Calculated properties

Sc-doped layered hexagonal GaN (33.3% of cation sites, layers held flat), clamped to the wurtzite phase's (0001) plane at +2% biaxial strain, one quasi-random Ga32Sc16N48 cell; r²SCAN+rVV10; effective coordination number of gallium 3.4; average bond length of Ga 1.924 angstrom; effective coordination number of scandium 4.3; average bond length of Sc 2.085 angstrom; effective coordination number of nitrogen 3.6; average bond length of N 1.971 angstrom
amorphous HfO2 between TiN(001) electrodes with 5.2 more O per nm², Ti atom (bonded to 2 O at 1.91 to 1.94 Å and 5 N at 2.11 to 2.62 Å; 0.4 Å outside the electrode's outer plane) in a stack; r²SCAN ΔSCF (remark: atoms' shifts narrowly missed their lab check; one small model of the interface; the stack has a lower, rebuilt form); XPS binding energy of Ti 2p3/2 with respect to the Fermi level, calibrated to a single experimental line 456.19 eV; ΔEB(Ti 2p) relative to the mean line inside the electrode 1.13 eV